Formula, Case, Functional, Remark, Number of s electrons gained within the atom's sphere on introducing the defect
reduced-density amorphous InGaZnO4 (ρ = 4.75 g cm⁻³), "In atom (with a share of the trapped electrons; neighbours O at 2.04, 2.19, 2.32 and 2.40 Å; nearest metal In at 2.90 Å; 5.04 Å from the defect) at an O vacancy holding one H (charge -1; as H on metal; the missing O was bonded to 3 In; nearest metals In at 2.0 Å, In at 2.2 Å, In at 2.3 Å, Ga at 3.2 Å and Zn at 3.6 Å)", r²SCAN, "a learned potential made the glass; it may ionize in a larger cell; metals trap two of the electrons, and in HSE06 such forms are almost never as stable as charge +1", 0.11